Task: estimate the PBEsol result for Fe3Co3Ga2 [Pmmm].
Answer: K_0 196 GPa

Q: What does PET-OMAD-S (machine-learned potential) give for Y3CuZn2 [P4/mmm]?
A: The K_0 is 63 GPa.

Q: What does MACE-MPA-0 (machine-learned potential) give for triclinic Co₂CuPtNi₃ [P1̄]?
A: The K_0 is 196 GPa.

Q: What does PBEsol give for cubic Tl₂MnBr₆ [Fm3̄m]?
A: The K_0 is 21 GPa.